r2SCAN+rVV10 gives the band of the Hf-Cl stretch of Cl bonded to Hf (one mode per cell) at the reacting site after the step Zr-O-H* + HfCl4 → Zr-O-HfCl3* + HCl (earlier: ZrCl4 binds at O-H and loses Cl as HCl, then H2O replaces the grafted group's Cl with OH, releasing HCl (three times)) on hydroxylated α-cristobalite SiO$_{2}$(101) (single silanols, 4.9 OH/nm²) (1.6 nm² surface cell) (remark: the product may have lower forms) a mean bond distance of the stretching bonds of 2.391 Å and an axial component of the bond's Cartesian interatomic force constant of 10.1 eV/Å².